First-principles data

ordered Ga0.75Al0.25P (P-43m), substitutional silver impurity at the aluminum site (AgAl), an ordered alloy by r2SCAN meta-GGA -> Bader charge of the Ag atom (defect charge +1) 0.21 e, Bader charge of the Ag atom (defect charge -2) 0.09 e
ordered ZnSe0.25S0.75 (P-43m), silver in an interstitial position (Ag_i), an ordered alloy by r2SCAN meta-GGA -> Bader charge of the Ag atom (defect charge +1) 0.35 e, Bader charge of the Ag atom (defect charge -1) 0.31 e
tetragonal BaTiO3 (P4mm), Ag on Ba's site by r2SCAN meta-GGA (remark: the perfect host is probably unstable at 0 K) -> Bader charge of the Ag atom (defect charge +1) 1.14 e, Bader charge of the Ag atom (defect charge -1) 0.70 e